Task: estimate the GGA-PBE result for ReRu in Pm-3m.
Answer: electronic density of states near the Fermi level (within about 0.2 eV) 1.788 states/eV per atom, spin polarisation in the vicinity of the Fermi level 7.52 %, maximum site-projected spin moment 0.326 μB and total-energy difference E − E_P-3m1 596.8 meV atom⁻¹

Task: estimate the GGA-PBE result for trigonal ordered Cd0.5Zn0.5Se0.5Te0.5 in P3m1.
Answer: mass density 5.378 g/cm^3, mean distance to the closest neighbouring atom 2.586 Å, length of lattice vector a 4.372 Å, c-axis lattice parameter 7.169 Å and avg. NN distance at the Zn site (4 neighbors) 2.632 Å